An In atom (in C2H6In; bonded to 2 C, and to 2 O of the surface) of the adsorbed product of the step O-H* + InMe3 → O-InMe2* + CH4 on AlN(10-10) with one OH on each surface Al atom and one H on each surface N atom (adsorbate coverage of 1.08 per nm²) was studied in PBEsol ΔSCF on r2SCAN+rVV10 geometries (remark: not checked against measurements; the surface is metastable, as it has a lower form; the product may have lower forms), where its BE(In 3d5/2) − BE(In 3d5/2, In bonded to 3 C in gaseous InMe3) equals -1.32 eV. Within binary-encounter-Bethe (BEB) theory on G0W0 levels//ωB97X-D3(BJ), gaseous TeH(SiH3) (name: hydrido(silyl)tellurium) (remark: not checked against measurements) is found to have a total electron impact ionisation cross-section at 10 eV of 0.455 Å², a total electron impact ionisation cross-section at 12 eV of 1.31 Å², a total electron impact ionisation cross-section at 15 eV of 3.21 Å², a total electron impact ionisation cross-section at 20 eV of 6.00 Å², a total electron impact ionisation cross-section at 30 eV of 9.31 Å² and a total electron impact ionisation cross-section at 50 eV of 10.9 Å². Within HSE06 + one-dimensional multiphonon theory, F on O's site next to Sn on Si's site in α-quartz SiO2 (P3221) (net spin 0 μB at charge +1 and 1 μB at charge 0, in a metastable form at charge +1) (remark: it has rearranged away from the named sites; other routes probably dominate; such values missed their lab check badly, and real capture can be far faster) is found to have a σ_n (direct multiphonon, 300 K, q = +1) of 5.5e-20 cm², a σ_n (direct multiphonon, 150 K, q = +1) of 3.1e-20 cm², a σ_n (direct multiphonon, 450 K, q = +1) of 1.3e-19 cm², a direct multiphonon rate coefficient for electron capture at T = 300 K into the defect with initial charge q = +1 of 9.2e-13 cm³/s and a local Arrhenius activation energy of the electron-capture cross-section σ_n at about 300 K, trap charge +1 before capture of 0.04 eV. Sn migration by the vacancy mechanism in TiTaN2 (I41/amd) (an ordered alloy, on N's site, paired with a vacancy of N) was studied in optB86b-vdW on r2SCAN geometries (remark: not checked against measurements; activation energies built on it missed their lab check), where its activation energy for migration in the [010] direction equals 2.47 eV, its upper bound on the 3D migration barrier equals 2.55 eV and its energy of the highest solute–vacancy exchange transition state above the lowest-energy solute–vacancy pair equals 1.19 eV. Within r2SCAN-D4/SMD//B3LYP-D4, HF2⁻-induced splitting of MoO2(OH)-OMoO2OH (MoO3 model cluster) at its Mo–O bond under aqueous conditions (1 M etchant, 4 more waters treated explicitly, bond from the metal to the incoming group forms first) (remark: this method missed its lab check; includes the metal's uptake of water; the metal may hold too few waters; forms with a further bridge, which can be much lower, were left out) is found to have a G(INT3) − G(separated reactants) at 25 °C with the bond intact and a new non-water group bound to the metal of -44.0 kJ mol⁻¹, a relative Gibbs energy of TS4 (Mo-O bond breaking, 25 °C, separated reactants set to zero) of -27.5 kJ mol⁻¹ and a product-complex free energy at 25 °C, referenced to the free reactants of -54.2 kJ mol⁻¹. subsurface oxygen occupying an interstitial position in Si-terminated tetragonal MoSi2(112) (weakest-bound O at 9.7 atoms/nm² (8/cell), most stable subsurface site at depth ≤ 2.15 Å, others still adsorbed) was studied in rev-vdW-DF2 (remark: the layer reconstructs the surface, and other reconstructions may be lower; a whole plane shifted sideways, so it may depend on the slab's size; metastable, as a structure with a displaced host atom lies over 1 eV lower), where its height h of O above the top atoms of the bare surface equals -0.08 Å, its shortest d(O–Si) equals 1.67 Å, its shortest d(O–Mo) equals 2.17 Å, its nearest-neighbor O–O distance between this atom and the rest of the layer equals 2.55 Å and its net Bader charge of O equals -1.56 e. A surface W atom (bonded to 2 O and 10 W, and to S of the adsorbate; 1.2 Å below the adsorbate-free surface's top heavy atom) beside the adsorbed product of the step H2S → SH* + H* (H2S dissociates at a bond to H) on W(110)-(2×1) with 0.5 ML of O in threefold hollow sites (adsorbate coverage of 0.88 per nm²) was studied in PBEsol ΔSCF on r2SCAN+rVV10 geometries (remark: its lab check passed, but had no case like this; the product may have lower forms), where its E_B(W 4f7/2) (E_F = 0, calibrated to one experimental line) equals 31.73 eV and its W 4f7/2 chemical shift referenced to the substrate's own W 4f7/2 line equals 0.34 eV. gaseous Si(OMe)3(dmp) (name: (3-dimethylaminopropyl)trimethoxysilane) was studied in G0W0@ωB97X-D3(BJ)//ωB97X-D3(BJ), where its negative of the energy of occupied level 19 relative to vacuum, counted from the highest, degenerate levels grouped equals 15.8 eV, its negative of the energy of occupied level 20 relative to vacuum, counted from the highest, degenerate levels grouped equals 16.2 eV, its negative of the energy of occupied level 21 relative to vacuum, counted from the highest, degenerate levels grouped equals 16.4 eV, its negative of the energy of occupied level 22 relative to vacuum, counted from the highest, degenerate levels grouped equals 17.6 eV and its negative of the energy of occupied level 23 relative to vacuum, counted from the highest, degenerate levels grouped equals 18.8 eV. Within PBEsol, the band of the wag of H bonded to Ru and Si (the higher in wavenumber of 2 such; one mode per cell) at the reacting site before the step Cl* + SiH3* → SiH3Cl (earlier: SiH3Cl dissociates at its bond to Cl) on bare ruthenium (0001) substrate (1.0 nm² surface cell) (remark: not checked against measurements) is found to have an infrared intensity per cell for polarization perpendicular to the surface of 0.7 km/mol. Within RPBE on rescaled r2SCAN geometries, B in an interstitial position in TaN (tantalum nitride) (P-62m, no. 189) (lowest-energy site, α-rhombohedral B reference) (remark: not checked against measurements) is found to have an energy of solution ΔE_sol (ZPE not included) of 3.09 eV. A Mg–S defect pair (Mg_{Ga}–S_{P}) in zinc-blende GaP (F-43m, no. 216) (charge 0, atom: S with 3 Ga at 2.41 Å and 1 Mg at 2.47 Å, part of the defect) was studied in HSE06 ΔSCF on r2SCAN geometries (remark: such values missed their lab check, which had only other elements; one k-point can split like atoms by about 0.3 eV), where its S 2p XPS chemical shift vs. S on the P site (q = +1) equals -0.48 eV. Within PBE0-D3(BJ)/SMD//B3LYP-D4, the attack of aqueous F⁻, accompanied by NH4⁺, on SiO2 (modeled by the Si(OSiH3)2(OH)-OH cluster) with rupture of the Si–O bond (explicit solvation by 3 extra waters, 1 molar etchant in preassociated form, associative channel) (remark: this method missed its lab check) is found to have a reactant-complex free energy at 25 °C, referenced to the free reactants of 2.9 kJ mol⁻¹, a ΔG_TS1 relative to the sum of the isolated reactants (Si–F bond making, T = 25 °C) of 44.8 kJ mol⁻¹, a Gibbs energy change from the separated reactants to the first intermediate (adduct) at 25 °C of 26.4 kJ mol⁻¹, a TS2 free energy vs. free reactants (2 H transfers, 25 °C) of 57.7 kJ mol⁻¹, a Gibbs free energy of the second intermediate (adduct) relative to the separated reactants at 25 °C of 55.6 kJ mol⁻¹ and a G(INT3, adduct) − G(separated reactants) at 25 °C of 60.2 kJ mol⁻¹. a substitutional H on an O site in amorphous indium hafnium oxide (In/Hf = 5/1) (H attached to In (1.91 Å) and a second In (2.11 Å), 2.77 Å from the closest O, charge state q = 0) was studied in r2SCAN (remark: a learned potential made the glass), where its H Bader charge equals -0.45 e. Within HSE06, Hf on Zr's site next to Ta on Zr's site in monoclinic ZrO2 (P21/c) (charge 0, spin 1/2, about C1 symmetry, nucleus: Zr with 7 O at 2.05 to 2.29 Å, 3.44 Å from the atom with the most spin) (remark: hardly checked against measurements for such a metal; the isotropic part lacks core polarization) is found to have a ⁹¹Zr anisotropic hyperfine coupling constant b (A∥ = a + 2b) of 0.66 MHz. An ordered monolayer of the thiol C6H5F9S (R-SH → RS* + ½ H2, R = 1H,1H,2H,2H-perfluorohexyl) on bare Al(111) (3.63 molecules per nm², 1 per cell) was studied in rev-vdW-DF2 (remark: not checked against measurements; a thicker slab binds a little more weakly), where its reaction energy per molecule relative to the uncoated surface and gas-phase molecules (negative = favorable) equals -1.65 eV and its grafting energy per unit area from the vapour onto the ungrafted surface (negative = favourable) equals -6.0 eV/nm². Within r2SCAN+rVV10, one N2 molecule in amorphous Y2O3 (at one cell's bottleneck, centred 1.82 Å from the nearest atom of the undisturbed glass, closest contact N to O 2.18 Å, at the transition state) (remark: a learned potential made the glass; bonds of the glass change; the gas is partly an ion, which semilocal DFT favours; a lower path may be missing) is found to have a total Bader charge of the molecule of -0.35 e, an intramolecular bond distance of 1.129 Å, a max. glass-atom displacement of 0.69 Å and a distortion energy of the glass matrix of 1.51 eV.